Computed values

aluminum oxide chloride (AlOCl) [Pca2_1] was studied in r²SCAN+rVV10, where its hole eff. mass (directional harmonic avg.) equals 1.577 m₀.
Within r²SCAN, BeHg3Te3S [R3m] is found to have a hole eff. mass (directional harmonic avg.) of 0.167 m₀, a highest Γ-point phonon frequency of the simulation cell of 526.9 cm-1 and an energy relative to the composition-weighted average of BeHg3Te4 and BeHg3S4 in their P-43m forms of 20.95 meV per atom.
Within rVV10, PtLi2Br6 [P-31m] is found to have a hole eff. mass (directional harmonic avg.) of 1.651 m₀, a G_VRH of 6.15 GPa, an aggregate Young's modulus Y (VRH) of 16.48 GPa, an elastic tensor component C11 of 42.39 GPa and an elastic tensor component C12 of 11.80 GPa.
A sheet of PbGeI4 [C2/m] (3 layers) was studied in HSE (remark: doubtful), where its hole eff. mass (directional harmonic avg.) equals 0.807 m₀.